Calculated properties

LAK on r2SCAN geometries predicts that an H atom (neighbours Ga at 1.55 Å (which has 3 O); nearest O at 2.73 and 2.80 Å) at interstitial H (charge -1; as H on metal; nearest metals Ga at 1.6 Å, In at 2.9 Å, Zn at 2.9 Å, In at 3.1 Å and Zn at 3.1 Å) in low-density amorphous InGaZnO4 (4.75 g/cm³) (remark: such values missed their lab check, which had only other elements; a learned potential made the glass; the structure isn't a minimum in HSE06; usually not the lowest form at this charge; includes a lasting rearrangement of the glass) has a ²H quadrupolar coupling constant (C_Q) of 0.083 MHz and an EFG asymmetry parameter η of 0.02.